{"formula": "amorphous HfO2 with 6.7 OH per nm²", "case": "reaction O-H* + HfCp(NMe2)3 → O-Hf(C5H5)(NMe2)2* + HNMe2 (HfCp(NMe2)3 = (cyclopentadienyl)tris(dimethylamido)hafnium) at a full inhibitor layer of 1,2,4-triazole (bound by triazole + OH* → C2H2N3* + H2O; 4.2 per nm²), less one molecule per cell,, 1.19 nm² cell, gas at 10 Pa", "xc": "transition-state theory on optB88-vdW//r2SCAN+rVV10", "remark": "not checked against measurements; a surface atom is drawn up, over an unknown barrier; from a constrained structure, not a true saddle; one patch of a glass that a learned potential made; the top may be a constrained point on the way into the layer; with estimated vibrations", "Arrhenius activation energy of the reaction from the adsorbed state at 250 °C [eV]": 1.28, "log10(k/s⁻¹) from the adsorbed state at 250 °C": -3.1, "log k_b (base 10, backward reaction, s⁻¹) at 250 °C": 2.0, "log10 γ (γ = reaction probability per collision) at 250 °C": -11.6}
{"formula": "α-cristobalite SiO2(101) with 4.9 single silanols per nm²", "case": "reaction O-H* + RuCp2 → O-Ru(C5H5)* + CpH (RuCp2 = bis(cyclopentadienyl)ruthenium), 1.63 nm² cell, gas at 10 Pa", "xc": "transition-state theory on ωB97M-V//r2SCAN+rVV10", "remark": "r2SCAN+rVV10 missed its lab check on sticking probabilities", "Arrhenius activation energy of the reaction from the adsorbed state at 250 °C [eV]": 2.05, "log10(k/s⁻¹) from the adsorbed state at 250 °C": -7.3, "log k_b (base 10, backward reaction, s⁻¹) at 250 °C": 7.8, "log10(r_fwd / s⁻¹) per site at 250 °C, reverse reaction neglected": -12.5}
{"formula": "(111)-oriented TiN terminated by a full monolayer of fluorine instead of the next plane of nitrogen", "case": "reaction Ru(dmbd)(CO)3 → Ru(dmbd)(CO)2* + CO (Ru(dmbd)(CO)3 = tricarbonyl(2,3-dimethylbutadiene)ruthenium), 0.93 nm² cell, gas at 10 Pa", "xc": "transition-state theory on optB88-vdW//r2SCAN+rVV10", "remark": "r2SCAN+rVV10 missed its lab check on sticking probabilities; a higher saddle may lie on the way; an upper limit", "Arrhenius activation energy of the reaction from the adsorbed state at 250 °C [eV]": 1.60, "log10(k/s⁻¹) from the adsorbed state at 250 °C": -1.8, "log10 γ (γ = reaction probability per collision) at 250 °C": -13.8}